Relaxed structures from a DFT study of these cases:
- an As vacancy with added H near the interface of Al2O3 on As-terminated In0.5Ga0.5As(001)
- an As vacancy near the interface of Al2O3 on As-terminated In0.5Ga0.5As(001)

They can include metastable forms and reference structures, such as a clean host or a free molecule. Learned potentials proposed many of the starting structures, and made any amorphous part.

A periodic cell (Al58As55Ga24H5In24O81), relaxed in r2SCAN:
247
Lattice="11.849 0 0 0 11.7451 0 -0.5169 -0.4714 31.2563" pbc="T T T"
As 0.921 0.759 0.233
As 7.932 2.075 0.226
As 4.146 4.741 0.226
As 8.118 7.77 0.257
As 10.694 4.924 0.418
H 5.258 5.768 0.375
As 0.72 6.586 0.512
As 3.473 9.393 0.647
As 9.606 9.732 0.636
In -0.025 2.811 1.553
In 5.802 8.763 1.562
Ga 2.661 11.517 1.608
In 5.738 2.988 1.703
Ga 8.532 0.045 1.751
Ga 2.649 5.774 1.925
Ga 9.023 6.002 1.871
In 11.705 8.682 1.904
As 4.115 1.357 3.024
As 10.098 1.448 3.101
As 7.411 4.473 3.116
As 4.207 7.249 3.201
As 7.262 10.225 3.213
As 1.43 4.17 3.301
As 1.416 10.199 3.323
As 10.152 7.348 3.527
Ga 8.713 2.893 4.584
In 5.675 -0.019 4.652
In 11.61 -0.041 4.675
Ga 2.861 2.789 4.686
In 5.744 5.781 4.706
Ga 2.831 8.705 4.693
In 11.741 5.706 4.787
Ga 8.67 8.824 4.777
As 1.43 1.382 6.149
As 7.34 1.434 6.085
As 4.18 4.274 6.167
As 10.038 4.299 6.17
As 1.472 7.254 6.177
As 7.303 7.305 6.173
As 4.146 10.222 6.161
As 10.058 10.266 6.202
Ga 2.779 -0.074 7.631
Ga 8.695 -0.002 7.611
In 5.778 2.848 7.649
In 11.686 2.866 7.635
Ga 2.813 5.774 7.613
Ga 8.692 5.834 7.61
In 11.688 8.746 7.614
In 5.741 8.778 7.672
As 4.156 1.389 9.106
As 10.062 1.422 9.099
As 1.421 4.367 9.099
As 7.329 4.381 9.092
As 4.146 7.247 9.082
As 10.06 7.301 9.079
As 1.42 10.222 9.099
As 7.368 10.27 9.095
Ga 2.789 2.885 10.546
Ga 8.704 2.925 10.534
Ga 2.784 8.715 10.526
In -0.171 -0.036 10.567
In 5.788 -0.033 10.599
In 5.715 5.809 10.602
In 11.646 5.839 10.563
Ga 8.73 8.804 10.571
As 1.408 1.47 12.014
As 7.347 1.519 12.049
As 10.053 4.351 12.02
As 1.36 7.341 12.024
As 7.33 7.32 12.003
As 4.233 10.116 11.955
As 4.124 4.324 12.08
As 10.102 10.269 12.071
Ga 2.87 -0.095 13.259
Ga 2.664 5.806 13.447
Ga 8.665 5.836 13.438
Ga 8.777 0.103 13.483
In -0.202 2.939 13.546
In 5.752 2.914 13.633
In 5.796 8.732 13.597
In -0.16 8.822 13.606
As 4.076 1.288 14.848
As 4.051 7.199 14.905
As 9.987 7.273 14.921
As 1.581 10.373 14.869
As 7.44 10.374 14.889
As 1.35 4.419 15.049
As 10.163 1.451 15.105
As 7.331 4.501 15.067
Ga 2.388 2.462 16.302
Ga 2.935 8.887 16.307
Ga 8.925 9.011 16.339
In 5.652 -0.137 16.384
Ga 8.745 3.009 16.436
In 0.379 0.323 16.538
In 11.551 5.907 16.509
In 5.459 5.718 16.558
As 6.643 7.996 17.484
As 0.826 8.118 17.488
As 4.381 3.426 17.579
H 8.463 0.404 17.697
As 7.352 1.437 17.727
As 4.774 9.617 17.906
As 10.892 9.817 17.858
As 10.049 4.507 18.229
H 1.95 0.108 18.767
H 1.166 7.855 18.942
Al 3.002 3.887 19.378
O 9.565 -0.287 19.726
O 1.406 4.602 19.738
Al -0.133 3.638 19.829
O 6.901 5.837 19.793
O 0.03 1.831 19.854
Al 6.928 7.784 19.882
Al 8.663 5.66 19.956
Al 1.606 0.882 20.107
Al 7.449 1.703 20.162
O 6.943 9.536 20.225
O 4.47 0.273 20.33
O 2.739 2.363 20.412
O 8.796 7.434 20.378
Al 10.4 0.993 20.46
O 9.134 2.285 20.491
O 3.825 5.088 20.514
Al 8.307 10.62 20.514
Al 5.589 10.735 20.566
Al 4.451 1.894 20.737
O 6.053 2.73 20.681
Al 5.48 5.676 20.83
O 7.088 0.118 20.891
Al 2.134 5.775 21.004
O 5.449 7.439 21.056
O 1.129 -0.105 21.45
O 2.631 7.451 21.392
O 11.185 3.733 21.57
O 8.772 4.903 21.589
O 0.376 6.319 21.576
Al 9.842 8.195 21.653
O -0.306 8.83 21.846
O 9.133 9.826 21.867
Al 9.332 3.252 21.995
Al 4.147 8.243 21.994
O 4.72 9.962 21.998
O 10.478 0.699 22.255
Al 6.145 3.268 22.43
O 6.243 5.066 22.367
Al 1.079 7.777 22.376
Al 0.64 10.33 22.416
O 4.343 2.626 22.457
O 1.998 4.732 22.489
O 7.773 2.498 22.611
Al 0.184 4.914 22.599
Al 2.728 3.226 22.897
Al 7.922 5.836 22.898
O 9.272 7.111 22.975
O 1.927 9.32 23.039
Al 9.723 10.82 23.195
Al 11.421 1.797 23.3
O 1.241 2.422 23.349
Al 4.775 10.919 23.552
O 5.874 0.704 23.714
O 10.089 2.938 23.656
O 4.102 7.655 23.707
O 11.376 10.662 23.83
O 8.454 -0.027 23.996
Al 7.46 1.432 23.989
O 3.527 0.465 24.121
O 1.236 7.218 24.076
O 7.081 6.994 24.214
O 6.085 3.105 24.283
O 11.44 5.101 24.29
O 8.302 4.79 24.363
O 6.118 9.965 24.358
Al 4.636 1.875 24.451
O 9.034 9.38 24.521
Al 8.796 7.659 24.612
Al 2.579 8.495 24.556
O 3.243 3.265 24.66
Al 5.393 7.136 24.779
O 3.752 9.912 24.841
Al 9.949 4.236 24.876
Al 7.702 10.395 24.949
O -0.056 1.332 24.991
Al 6.671 4.573 25.091
Al 1.477 2.325 25.244
O 5.115 5.434 25.272
Al 0.808 6.011 25.309
Al -0.159 -0.352 25.399
Al 3.005 -0.355 25.668
O 7.882 1.621 25.785
Al 3.617 4.581 25.845
O 2.465 5.84 25.944
O 9.559 6.902 25.946
O 1.337 10.691 25.936
Al 5.305 9.802 25.979
O 2.445 1.249 26.285
O 4.934 1.916 26.265
O 0.949 3.634 26.253
O 5.323 8.043 26.309
O 2.222 8.38 26.316
O 9.849 3.403 26.429
O 10.295 -0.02 26.479
Al 9.511 1.611 26.585
O 7.093 10.218 26.587
O 6.81 4.039 26.743
Al 6.55 2.275 26.761
O 0.285 6.65 26.882
O 4.401 11.061 26.872
Al 10.581 7.484 27.228
O 11.133 9.189 27.253
Al 1.126 9.498 27.338
Al 3.483 1.984 27.545
O 3.503 3.804 27.468
Al 2.121 6.923 27.476
Al 1.08 3.615 27.993
Al 5.192 7.569 28.044
Al 10.604 10.759 27.987
O 3.821 6.472 28.239
Al 9.675 3.659 28.276
Al 6.745 4.795 28.342
Al 7.671 9.971 28.252
O 9.363 1.884 28.355
O 6.887 1.965 28.422
O 6.576 6.531 28.428
O 8.389 8.417 28.354
O 0.44 11.072 28.38
O 1.834 2.084 28.614
Al 4.734 11.167 28.64
O 11.327 4.05 28.693
O 1.659 5.242 28.713
O 1.758 8.391 28.659
O 9.031 11.066 28.717
O 8.452 4.859 28.757
O 10.328 6.708 28.828
O 4.683 9.107 28.777
O 4.44 1.287 28.905
Al 3.603 4.847 28.991
O 6.528 11.12 29.013
Al 8.429 6.819 29.093
Al 7.989 0.758 29.207
O 5.415 4.044 29.214
O 2.95 10.991 29.16
Al 1.528 0.412 29.344
Al -0.128 5.671 29.397
Al 3.039 9.232 29.581
Al 5.662 2.304 29.698
H 9.527 9.453 30.466

A periodic cell (Al58As55Ga24H5In24O81, charge +1, net moment 1 μB), relaxed in r2SCAN:
247
Lattice="11.849 0 0 0 11.7451 0 -0.5169 -0.4714 31.2563" pbc="T T T"
As 0.907 0.744 0.23
As 7.945 2.072 0.248
As 4.144 4.736 0.234
As 8.109 7.759 0.26
As 10.664 4.892 0.422
H 5.257 5.759 0.404
As 0.691 6.553 0.519
As 9.594 9.72 0.643
As 3.457 9.375 0.652
In 11.805 2.789 1.555
In 5.789 8.75 1.558
Ga 2.642 11.499 1.607
In 5.725 2.968 1.701
Ga 8.522 0.029 1.754
Ga 2.631 5.758 1.922
Ga 9.005 5.982 1.873
In 11.689 8.658 1.899
As 4.095 1.342 3.018
As 10.082 1.427 3.106
As 7.391 4.455 3.118
As 4.187 7.234 3.196
As 7.245 10.209 3.212
As 1.413 4.152 3.297
As 1.394 10.178 3.319
As 10.133 7.331 3.526
In 5.651 -0.038 4.639
Ga 8.693 2.873 4.576
In 11.583 -0.07 4.669
Ga 2.843 2.772 4.676
In 5.719 5.761 4.695
Ga 2.809 8.686 4.682
In 11.72 5.684 4.774
Ga 8.648 8.804 4.768
As 1.405 1.361 6.129
As 7.315 1.413 6.077
As 4.158 4.259 6.164
As 10.016 4.281 6.161
As 1.448 7.233 6.167
As 7.279 7.285 6.162
As 4.121 10.205 6.15
As 10.028 10.242 6.203
Ga 2.745 -0.092 7.603
Ga 8.658 -0.027 7.599
In 5.758 2.83 7.632
In 11.665 2.843 7.609
Ga 2.791 5.76 7.599
Ga 8.669 5.815 7.588
In 11.659 8.715 7.598
In 5.717 8.76 7.649
As 4.118 1.375 9.078
As 10.038 1.397 9.073
As 1.396 4.346 9.079
As 7.314 4.362 9.078
As 4.121 7.24 9.072
As 10.029 7.275 9.071
As 1.391 10.201 9.076
As 7.326 10.249 9.095
In 11.629 -0.082 10.533
Ga 2.767 2.872 10.513
Ga 8.693 2.899 10.5
In 11.612 5.799 10.536
Ga 2.755 8.71 10.505
In 5.714 -0.062 10.571
In 5.702 5.802 10.566
Ga 8.696 8.777 10.551
As 1.37 1.44 11.967
As 7.314 1.48 11.986
As 4.11 4.311 12.048
As 10.052 4.292 12.016
As 1.317 7.33 11.982
As 7.301 7.3 11.998
As 4.156 10.125 11.98
As 10.066 10.235 12.062
Ga 2.74 -0.109 13.279
Ga 8.719 0.071 13.437
Ga 2.671 5.839 13.363
Ga 8.659 5.793 13.386
In 11.618 2.817 13.532
In 5.788 2.913 13.553
In 5.758 8.738 13.565
In -0.18 8.801 13.592
As 4.122 1.237 14.799
As 3.998 7.223 14.875
As 9.972 7.212 14.877
As 7.409 10.35 14.884
As 1.457 10.4 14.947
As 1.288 4.444 14.958
As 7.325 4.494 15.036
As 10.07 1.404 15.095
Ga 3.03 3.062 15.904
Ga 2.877 8.904 16.294
Ga 8.8 8.862 16.31
In 5.669 -0.155 16.435
Ga 8.694 2.989 16.442
In 5.534 5.849 16.481
In 11.492 5.87 16.535
In -0.149 -0.078 16.712
As 0.786 8.023 17.522
As 6.598 8.031 17.518
As 4.579 3.622 17.615
H 8.45 0.399 17.741
As 7.339 1.432 17.786
As 4.698 9.614 17.906
As 10.664 9.492 17.96
As 10.027 4.474 18.248
H 1.999 0.24 18.632
H 1.112 7.731 18.973
Al 3.043 3.924 19.367
O 9.624 -0.273 19.73
O 1.437 4.615 19.725
Al -0.112 3.666 19.848
O 6.906 5.86 19.795
O 0.068 1.871 19.861
Al 6.944 7.806 19.91
Al 1.636 0.902 20.029
Al 8.664 5.673 19.969
Al 7.471 1.726 20.236
O 6.972 9.572 20.207
O 4.525 0.266 20.345
O 2.812 2.365 20.297
O 8.795 7.446 20.392
Al 10.447 1.015 20.473
O 9.165 2.3 20.505
O 3.848 5.104 20.514
Al 8.36 10.637 20.514
Al 5.656 10.762 20.649
O 6.04 2.735 20.699
Al 4.456 1.873 20.796
Al 5.495 5.706 20.844
O 7.148 0.13 20.948
Al 2.154 5.79 21.011
O 5.47 7.47 21.07
O 1.169 -0.134 21.341
O 2.66 7.463 21.397
O 11.201 3.77 21.581
O 8.776 4.92 21.599
O 0.401 6.339 21.573
Al 9.872 8.205 21.653
O -0.277 8.847 21.836
O 9.163 9.835 21.869
Al 9.352 3.276 22.007
Al 4.163 8.265 22.016
O 4.762 9.976 22.035
O 10.53 0.727 22.261
Al 6.144 3.292 22.446
O 6.25 5.087 22.373
Al 1.106 7.801 22.375
Al 0.675 10.356 22.386
O 4.324 2.645 22.472
O 2.011 4.748 22.495
O 7.778 2.514 22.597
Al 0.196 4.948 22.614
Al 7.935 5.859 22.914
Al 2.74 3.269 22.976
O 9.304 7.124 22.98
O 1.961 9.344 23.028
Al 9.747 10.81 23.216
Al 11.432 1.825 23.333
O 1.261 2.434 23.383
Al 4.797 10.936 23.587
O 5.889 0.729 23.708
O 10.098 2.967 23.669
O 4.121 7.669 23.722
O 11.417 10.681 23.816
O 8.482 -0.007 23.994
Al 7.48 1.447 23.988
O 3.548 0.478 24.148
O 1.252 7.247 24.076
O 7.104 7.034 24.205
O 6.095 3.122 24.287
O -0.39 5.123 24.305
O 8.308 4.81 24.377
O 6.149 9.999 24.385
Al 4.655 1.885 24.483
O 9.066 9.408 24.521
Al 8.822 7.684 24.613
Al 2.598 8.519 24.566
O 3.271 3.285 24.704
Al 5.419 7.155 24.791
Al 9.961 4.265 24.899
O 3.778 9.924 24.858
O -0.052 1.343 25.017
Al 7.736 10.425 24.973
Al 6.686 4.574 25.115
Al 1.482 2.323 25.287
O 5.141 5.454 25.29
Al 0.82 6.052 25.318
Al -0.142 -0.35 25.404
Al 3.027 -0.349 25.693
O 7.9 1.631 25.788
Al 3.641 4.606 25.881
O 9.58 6.918 25.943
O 1.357 10.696 25.937
O 2.472 5.849 25.951
Al 5.338 9.817 26.004
O 2.466 1.253 26.313
O 4.96 1.918 26.286
O 0.958 3.631 26.286
O 5.351 8.058 26.323
O 2.239 8.388 26.322
O 9.862 3.417 26.442
O 10.303 -0.021 26.481
Al 9.533 1.621 26.592
O 7.129 10.232 26.607
Al 6.575 2.272 26.785
O 6.823 4.037 26.761
O 0.296 6.67 26.895
O 4.425 11.068 26.892
Al 10.586 7.501 27.242
O 11.148 9.203 27.259
Al 1.141 9.506 27.345
O 3.526 3.814 27.491
Al 2.136 6.933 27.49
Al 3.503 1.994 27.572
Al 1.096 3.621 28.021
Al 10.625 10.772 27.997
Al 5.211 7.577 28.057
O 3.84 6.477 28.243
Al 9.694 3.664 28.296
Al 7.699 9.974 28.273
O 9.386 1.887 28.362
O 6.912 1.968 28.444
Al 6.761 4.801 28.359
O 6.594 6.537 28.434
O 8.417 8.418 28.357
O 0.464 11.084 28.377
O 1.858 2.094 28.64
O 11.344 4.059 28.716
O 1.675 5.26 28.722
O 1.773 8.4 28.666
O 9.057 11.07 28.738
Al 4.756 11.172 28.663
O 8.47 4.867 28.765
O 10.342 6.715 28.837
O 4.699 9.112 28.793
O 4.464 1.293 28.924
Al 3.624 4.858 29.012
O 6.551 11.12 29.032
Al 8.444 6.821 29.104
Al 8.014 0.761 29.228
O 5.436 4.051 29.237
O 2.97 11 29.179
Al 1.545 0.417 29.359
Al -0.105 5.689 29.394
Al 3.052 9.239 29.592
Al 5.684 2.31 29.719
H 9.513 9.445 30.473

A periodic cell (Al58As55Ga24H5In24O81), relaxed in r2SCAN:
247
Lattice="11.849 0 0 0 11.7451 0 -0.5169 -0.4714 31.2563" pbc="T T T"
As 0.905 0.744 0.233
As 7.937 2.071 0.216
As 4.156 4.747 0.239
As 8.121 7.782 0.252
As 10.709 4.94 0.427
H 5.269 5.774 0.377
As 0.736 6.601 0.525
As 9.613 9.74 0.63
As 3.463 9.386 0.654
In -0.02 2.813 1.547
In 5.801 8.773 1.558
Ga 2.658 11.518 1.605
Ga 8.538 0.053 1.746
In 5.749 2.989 1.699
Ga 2.66 5.782 1.935
Ga 9.026 6.014 1.87
In 11.71 8.695 1.907
As 4.118 1.362 3.019
As 10.102 1.456 3.1
As 7.418 4.479 3.113
As 4.216 7.259 3.207
As 7.266 10.232 3.208
As 1.435 4.173 3.299
As 1.421 10.208 3.329
As 10.155 7.359 3.527
In 5.68 -0.011 4.647
Ga 8.721 2.902 4.583
In 11.615 -0.029 4.676
Ga 2.868 2.795 4.683
In 5.755 5.788 4.706
Ga 2.838 8.714 4.697
In 11.746 5.713 4.782
Ga 8.674 8.834 4.776
As 1.437 1.391 6.149
As 7.345 1.443 6.082
As 4.187 4.282 6.165
As 10.045 4.309 6.17
As 1.477 7.261 6.175
As 7.31 7.314 6.174
As 4.155 10.233 6.162
As 10.063 10.276 6.201
Ga 2.787 -0.063 7.631
Ga 8.702 0.009 7.608
In 5.786 2.858 7.646
In 11.695 2.878 7.634
Ga 2.821 5.783 7.611
Ga 8.7 5.845 7.609
In 11.694 8.756 7.61
In 5.75 8.789 7.671
As 4.164 1.402 9.106
As 10.07 1.433 9.097
As 1.43 4.378 9.099
As 7.337 4.391 9.091
As 4.154 7.257 9.08
As 10.068 7.313 9.079
As 1.427 10.233 9.097
As 7.377 10.281 9.095
Ga 2.798 2.899 10.547
Ga 8.714 2.936 10.532
Ga 2.792 8.727 10.523
In -0.162 -0.023 10.565
In 5.798 -0.02 10.596
In 5.723 5.82 10.6
In 11.656 5.852 10.561
Ga 8.739 8.816 10.57
As 1.416 1.482 12.013
As 7.357 1.532 12.048
As 10.063 4.363 12.017
As 7.34 7.331 12.001
As 1.369 7.355 12.023
As 4.242 10.128 11.95
As 4.133 4.338 12.081
As 10.113 10.283 12.072
Ga 2.881 -0.083 13.254
Ga 2.674 5.823 13.447
Ga 8.677 5.848 13.434
Ga 8.787 0.117 13.483
In -0.192 2.953 13.544
In 5.765 2.929 13.631
In 5.805 8.745 13.59
In -0.148 8.837 13.607
As 4.089 1.301 14.842
As 4.06 7.219 14.906
As 9.998 7.285 14.918
As 1.596 10.387 14.868
As 7.45 10.383 14.886
As 1.359 4.436 15.046
As 10.173 1.468 15.106
As 7.342 4.519 15.065
Ga 2.404 2.482 16.293
Ga 2.945 8.905 16.313
Ga 8.937 9.023 16.334
In 5.66 -0.13 16.377
Ga 8.755 3.029 16.434
In 0.399 0.345 16.53
In 11.563 5.925 16.509
In 5.47 5.739 16.554
As 6.659 8.006 17.497
As 0.832 8.14 17.491
As 4.398 3.448 17.564
H 8.471 0.417 17.694
As 7.358 1.45 17.717
As 10.897 9.838 17.845
As 4.791 9.63 17.913
As 10.061 4.535 18.238
H 1.938 0.095 18.745
H 1.163 7.878 18.947
Al 3.014 3.888 19.365
O 1.421 4.609 19.736
O 9.574 -0.282 19.754
O 0.033 1.852 19.809
Al -0.119 3.659 19.83
O 6.919 5.835 19.801
Al 6.934 7.777 19.899
Al 8.683 5.674 19.976
Al 1.598 0.881 20.079
Al 7.437 1.71 20.149
O 6.942 9.528 20.242
O 4.455 0.263 20.345
Al 10.394 1.048 20.403
O 2.741 2.352 20.37
O 8.792 7.448 20.422
O 9.115 2.316 20.473
O 3.835 5.082 20.51
Al 8.298 10.616 20.507
Al 5.578 10.726 20.56
Al 4.437 1.885 20.748
O 6.042 2.72 20.689
Al 5.491 5.66 20.827
O 7.083 0.119 20.87
Al 2.148 5.773 21.004
O 5.456 7.424 21.067
O 1.076 -0.106 21.41
O 2.633 7.452 21.387
O 11.215 3.699 21.589
O 8.788 4.896 21.597
O 0.383 6.304 21.575
Al 9.808 8.215 21.728
O -0.322 8.814 21.848
O 9.123 9.87 21.904
Al 9.327 3.243 22.015
Al 4.152 8.231 21.998
O 4.72 9.951 21.998
O 10.462 0.815 22.222
Al 6.144 3.243 22.444
O 6.245 5.042 22.361
Al 1.074 7.772 22.366
Al 0.635 10.318 22.39
O 4.333 2.622 22.459
O 2.022 4.749 22.499
O 7.776 2.465 22.621
Al 0.203 4.907 22.611
Al 2.748 3.253 22.935
Al 7.909 5.804 22.901
O 9.221 7.101 23.014
O 1.92 9.325 23.024
Al 9.766 11.045 23.04
Al 11.435 1.889 23.291
O 1.261 2.448 23.356
Al 4.781 10.909 23.554
O 5.875 0.698 23.714
O 10.089 2.985 23.683
O 4.089 7.644 23.71
O 11.336 10.692 23.765
O 8.466 -0.075 24.004
Al 7.466 1.398 24.004
O 3.529 0.457 24.127
O 1.232 7.234 24.072
O 6.073 3.107 24.292
O -0.385 5.105 24.296
O 7.042 6.891 24.287
O 8.29 4.757 24.352
O 6.123 9.95 24.353
Al 4.638 1.862 24.469
Al 2.571 8.502 24.551
O 3.246 3.248 24.688
Al 8.764 7.546 24.699
O 9.006 9.232 24.733
Al 5.352 7.112 24.808
O 3.751 9.904 24.833
Al 9.943 4.299 24.92
O -0.054 1.323 24.953
Al 7.727 10.32 24.956
Al 6.654 4.596 25.087
Al 1.477 2.302 25.258
O 5.072 5.414 25.298
Al 0.804 6.04 25.308
Al -0.182 -0.36 25.355
Al 2.992 -0.375 25.665
O 7.887 1.613 25.781
Al 3.593 4.561 25.876
O 1.309 10.666 25.897
O 2.445 5.823 25.952
O 9.593 6.691 25.958
Al 5.307 9.802 25.979
O 2.437 1.221 26.297
O 4.933 1.898 26.277
O 0.944 3.592 26.278
O 5.304 8.04 26.323
O 2.22 8.369 26.311
O 9.845 3.403 26.444
O 10.303 -0.017 26.466
Al 9.513 1.611 26.586
O 7.057 10.238 26.591
O 6.806 4.042 26.739
Al 6.552 2.276 26.75
O 0.288 6.648 26.892
O 4.376 11.037 26.88
Al 10.561 7.439 27.23
O 11.113 9.154 27.236
Al 1.105 9.476 27.321
O 3.488 3.778 27.491
Al 2.111 6.913 27.483
Al 3.476 1.956 27.559
Al 1.071 3.587 28.013
Al 10.596 10.733 27.956
Al 5.175 7.557 28.055
O 3.807 6.454 28.244
Al 7.667 9.946 28.233
Al 9.666 3.647 28.284
Al 6.734 4.787 28.345
O 8.398 8.385 28.299
O 6.884 1.944 28.409
O 9.358 1.868 28.356
O 6.562 6.523 28.44
O 0.433 11.038 28.365
O 1.827 2.054 28.628
Al 4.729 11.142 28.648
O 11.318 4.026 28.713
O 1.649 5.217 28.733
O 1.748 8.38 28.654
O 9.027 11.041 28.694
O 8.44 4.846 28.769
O 10.324 6.686 28.843
O 4.67 9.091 28.795
O 4.44 1.263 28.914
Al 3.588 4.831 29.005
O 6.528 11.091 29.024
Al 8.425 6.805 29.095
Al 7.984 0.733 29.194
O 5.412 4.025 29.216
O 2.94 10.977 29.17
Al 1.512 0.382 29.342
Al -0.137 5.646 29.421
Al 3.021 9.22 29.584
Al 5.667 2.284 29.689
H 9.534 9.46 30.46

A periodic cell (Al58As55Ga24H5In24O81, charge +2), relaxed in r2SCAN:
247
Lattice="11.849 0 0 0 11.7451 0 -0.5169 -0.4714 31.2563" pbc="T T T"
As 7.951 2.066 0.214
As 0.925 0.749 0.257
As 4.183 4.771 0.261
H 5.302 5.799 0.341
As 8.146 7.8 0.265
As 10.83 5.032 0.452
As 0.852 6.711 0.546
As 9.654 9.757 0.631
As 3.511 9.415 0.661
In 0.052 2.852 1.545
In 5.852 8.808 1.564
Ga 2.709 11.548 1.61
In 5.794 3.027 1.712
Ga 8.587 0.077 1.754
Ga 9.081 6.064 1.872
In 11.756 8.753 1.938
Ga 2.727 5.836 1.967
As 4.172 1.396 3.03
As 10.163 1.495 3.099
As 7.487 4.511 3.115
As 4.287 7.305 3.233
As 7.324 10.259 3.223
As 1.498 4.212 3.311
As 1.484 10.253 3.354
As 10.211 7.393 3.542
In 5.744 0.029 4.648
Ga 8.787 2.936 4.586
In 11.677 0.02 4.688
Ga 2.936 2.836 4.691
In 5.834 5.829 4.713
Ga 2.902 8.757 4.713
In -0.04 5.75 4.786
Ga 8.735 8.87 4.789
As 7.412 1.476 6.092
As 1.511 1.432 6.167
As 4.264 4.324 6.179
As 10.113 4.347 6.183
As 1.543 7.294 6.187
As 7.386 7.347 6.201
As 4.227 10.276 6.179
As 10.129 10.312 6.219
Ga 2.865 -0.018 7.639
Ga 8.764 0.046 7.617
In -0.079 2.921 7.632
Ga 2.896 5.826 7.614
Ga 8.78 5.88 7.625
In -0.087 8.785 7.616
In 5.866 2.899 7.652
In 5.826 8.835 7.675
As 4.255 1.442 9.133
As 10.147 1.471 9.099
As 1.509 4.416 9.112
As 7.429 4.414 9.116
As 4.227 7.31 9.092
As 10.148 7.343 9.114
As 1.502 10.269 9.1
As 7.444 10.32 9.128
In -0.102 -0.004 10.546
Ga 2.883 2.943 10.541
Ga 8.818 2.964 10.547
Ga 2.87 8.785 10.522
In 5.875 0.02 10.636
In -0.114 5.867 10.58
In 5.816 5.873 10.576
Ga 8.819 8.858 10.584
As 1.476 1.513 11.998
As 1.436 7.418 12.023
As 7.422 7.365 12.012
As 4.276 10.199 12.005
As 7.515 1.528 12.091
As 4.225 4.393 12.074
As 10.181 4.352 12.074
As 10.201 10.324 12.106
Ga 2.857 -0.033 13.289
Ga 2.787 5.922 13.39
Ga 8.777 5.872 13.41
Ga 8.954 0.147 13.587
In -0.12 2.857 13.599
In 5.919 2.994 13.551
In 5.89 8.81 13.567
In -0.066 8.883 13.628
As 4.223 1.329 14.783
As 4.143 7.291 14.902
As 10.07 7.316 14.914
As 7.551 10.399 14.918
As 1.395 4.529 14.982
As 7.465 4.545 15.046
As 1.611 10.452 14.996
As 10.401 1.401 15.335
Ga 3.153 3.159 15.895
Ga 2.979 8.915 16.329
In 5.778 -0.072 16.366
Ga 8.872 3.047 16.428
Ga 8.949 8.968 16.389
In 5.677 5.907 16.488
In -0.261 5.962 16.536
In 0.422 -0.138 17.082
As 4.655 3.716 17.631
As 0.903 8.075 17.602
As 6.721 8.096 17.556
H 8.479 0.457 17.707
As 7.399 1.523 17.687
As 4.842 9.711 17.91
As 10.796 9.556 18.086
As 9.995 4.622 18.204
H 0.289 1.5 18.884
H 1.267 7.737 19.033
Al 2.993 3.908 19.294
O -0.235 1.96 19.593
O 1.389 4.602 19.679
O 9.388 -0.295 19.786
Al -0.215 3.782 19.791
O 6.822 5.815 19.785
Al 2.261 0.433 19.903
Al 6.868 7.748 19.945
Al 8.581 5.632 19.958
Al 7.374 1.679 20.107
O 2.785 2.282 20.087
O 4.101 0.199 20.288
O 6.837 9.478 20.329
Al 10.293 1.001 20.418
O 8.711 7.391 20.392
Al 5.399 10.641 20.448
O 9.026 2.283 20.471
O 3.769 5.046 20.509
Al 8.147 10.608 20.604
O 5.964 2.663 20.667
O 6.825 0.1 20.756
Al 4.381 1.869 20.76
Al 5.412 5.641 20.834
Al 2.087 5.755 20.992
O 5.37 7.399 21.07
O 1.27 11.409 21.098
O 2.568 7.433 21.378
O 11.147 3.736 21.526
O 0.317 6.301 21.545
O 8.703 4.866 21.58
Al 9.781 8.139 21.628
O 11.463 8.809 21.811
O 9.039 9.76 21.893
Al 9.276 3.215 21.987
Al 4.073 8.211 22.007
O 4.601 9.954 21.964
O 10.674 0.817 22.111
O 6.179 5.011 22.348
Al 0.589 10.338 22.28
O 4.226 2.607 22.411
Al 6.082 3.215 22.434
Al 1.009 7.768 22.362
O 1.939 4.723 22.475
O 7.713 2.438 22.601
Al 0.121 4.911 22.593
Al 7.851 5.795 22.892
Al 2.691 3.272 23.002
O 9.222 7.071 22.98
O 1.833 9.318 23.015
Al 11.396 1.844 23.299
O 1.224 2.421 23.388
Al 9.621 10.501 23.359
O 10.037 2.95 23.637
Al 4.706 10.878 23.551
O 5.816 0.669 23.675
O 4.032 7.625 23.707
O 11.326 10.665 23.752
O 8.407 -0.129 23.951
Al 7.423 1.35 23.965
O 3.478 0.434 24.125
O 1.17 7.199 24.055
O 7.014 6.969 24.192
O 6.003 3.066 24.266
O 11.393 5.081 24.283
O 8.226 4.76 24.356
O 6.046 9.928 24.358
Al 4.591 1.824 24.499
Al 8.727 7.556 24.638
Al 2.491 8.483 24.551
O 8.955 9.297 24.589
O 3.236 3.248 24.705
Al 5.325 7.095 24.778
O 3.682 9.878 24.829
Al 9.888 4.238 24.881
O -0.122 1.321 24.986
Al 7.609 10.355 24.986
Al 6.608 4.51 25.103
Al 1.414 2.291 25.285
O 5.073 5.398 25.286
Al 0.759 5.996 25.306
Al -0.203 -0.372 25.353
Al 2.946 11.354 25.675
O 7.833 1.548 25.752
Al 3.577 4.565 25.896
O 2.413 5.812 25.937
O 1.273 10.658 25.911
O 9.52 6.802 25.952
Al 5.221 9.748 25.991
O 2.404 1.216 26.291
O 4.903 1.853 26.285
O 0.896 3.604 26.275
O 5.26 7.993 26.307
O 2.153 8.348 26.309
O 10.234 -0.089 26.425
O 9.785 3.359 26.405
Al 9.474 1.559 26.554
O 7.01 10.162 26.604
O 6.772 3.974 26.746
Al 6.52 2.209 26.77
O 0.237 6.614 26.876
O 4.336 11.017 26.871
O 11.076 9.132 27.241
Al 10.531 7.419 27.251
Al 1.065 9.462 27.337
O 3.462 3.762 27.492
Al 2.048 6.887 27.491
Al 3.432 1.944 27.575
Al 1.019 3.578 28.019
Al 5.136 7.513 28.049
Al 10.548 10.706 27.953
Al 9.617 3.603 28.249
O 3.757 6.423 28.236
O 9.324 1.822 28.318
O 8.351 8.355 28.322
Al 7.615 9.907 28.267
O 6.852 1.897 28.423
Al 6.697 4.742 28.353
O 6.524 6.479 28.44
O 0.376 11.035 28.364
O 1.786 2.039 28.617
Al 4.685 11.12 28.648
O 11.258 3.984 28.7
O 1.708 8.359 28.66
O 8.98 11.01 28.69
O 8.405 4.797 28.771
O 1.598 5.178 28.754
O 4.633 9.061 28.763
O 4.4 1.237 28.92
O 10.279 6.65 28.852
Al 3.535 4.809 29.02
O 6.481 11.063 29.028
Al 8.387 6.774 29.107
O 2.891 10.947 29.141
Al 7.956 0.7 29.206
O 5.375 3.981 29.217
Al 1.473 0.365 29.341
Al -0.24 5.574 29.51
Al 2.992 9.194 29.579
Al 5.634 2.25 29.706
H 9.591 9.458 30.463
